Computed values

[Pd(C₃H₄N₂)(OH)(H₂O)₂]⁺(aq), square planar, singlet, ligand bound by 1 ring N, protonated at ring N; ligand, in any protonation state: pyrazole; ωB97M-V/SMD//B3LYP-D4 with no outer waters; Wiberg bond order between palladium and the coordinated ring nitrogen 0.44; WBI(Pd–OH) 0.54; Pd–Ow Wiberg bond index (min) 0.23; largest Pd–water Wiberg bond order 0.24
aqueous [Pd(C6H4N3)(H2O)3]⁺, square planar, singlet, ligand bound by 1 ring N; ligand, in any protonation state: benzotriazole; ωB97M-V/SMD//B3LYP-D4 with no outer waters; Wiberg bond order between palladium and the coordinated ring nitrogen 0.51; Pd–Ow Wiberg bond index (min) 0.24; largest Pd–water Wiberg bond order 0.32
[Pd(CH₃N₅)(OH)(H₂O)₂]⁺(aq), square planar, singlet, ligand bound by 1 ring N, protonated at ring N; ligand, in any protonation state: 5-aminotetrazolate; ωB97M-V/SMD//B3LYP-D4 with no outer waters; Wiberg bond order between palladium and the coordinated ring nitrogen 0.43; WBI(Pd–OH) 0.53; Pd–Ow Wiberg bond index (min) 0.24; largest Pd–water Wiberg bond order 0.25